a Ga dangling bond (backed by two As and one O) with added O near the interface of Al2O3 on cation-terminated In0.5Ga0.5As(001), 0.4 Å into the In0.5Ga0.5As from interface 1, the upper cation-terminated (001) face of In0.5Ga0.5As against Al2O3 by DFT (r2SCAN) (remark: one site in one model; one charge is only metastable; a lower structure may be missing; the passivant also bonds to other atoms; includes a wider rearrangement of the stack; the same calculation in HSE06 missed its lab check) -> thermodynamic charge-state transition energy (0/-1) from the valence band top of In₀.₅Ga₀.₅As -0.63 eV